Calculated properties

A free-standing 0.76 nm thick (111) film of CoSi (space group P213) (12 atomic layers, unlike faces with the top one Co-terminated and cut 0.71 Å above the next Si layer, with 3 N atoms/nm² adsorbed in an ordered layer on the top face) was studied in r2SCAN (remark: magnetic here, unlike the bulk, perhaps spuriously), where its z(N) − z(highest film atom) equals 0.75 Å and its shortest N(ads)–Si interatomic distance equals 1.81 Å.